Computed values

Calculations on Cs5AuAs2 (space group R-3m) with HSE12 yield a calculated E_gap of 1.54 eV.
With r²SCAN, we obtain for the C1 Ge3 Si4 (11-20) surface (space group P3m1) (7.4 Å film) a surface energy σ of 0.65 J/m².
Calculations on the (11-20) surface of ULa2O6 (space group P-3m1) (3.9 Å film) with HSE06 yield a valence band maximum below the vacuum level of 6.07 eV.
Calculations on a S-on-Br substitution (SBr) (next to 2 Ge and 1 Mn) in Br6 Ge1 Mn2 (space group C2/m) (1 in 24) with r2SCAN+rVV10 yield a net magnetic moment of the simulation cell (spin only) of 39 μB and a max. atomic spin moment ms of 4.599 μB.
Calculations on As substituting for P in MgCrP2O7 (space group C2) (25% As) with vdW-DF yield a net magnetic moment of the simulation cell (spin only) of 8 μB and a max. atomic spin moment ms of 3.700 μB.
Calculations on a neutral In vacancy in B2 YIn (space group Pm-3m) (32-atom cell) with r2SCAN+SOC yield an electronic density of states near the Fermi level (within about 0.4 eV) of 0.560 states/eV per atom.
Calculations on the B2 N1 P1 (100) surface (space group Pmn21) (10.0 Å film) with HSE06 yield a calculated E_gap of 2.06 eV.
Calculations on K2 Pd1 Te2 (space group Cmc21) with WC yield a hole effective mass (harmonic mean over directions) of 1.459 mₑ.